Ir5Nb6Ru in C2/m, 193Ir Mössbauer parameters / r²SCAN / average isomer shift relative to Ir metal: 1.18 mm/s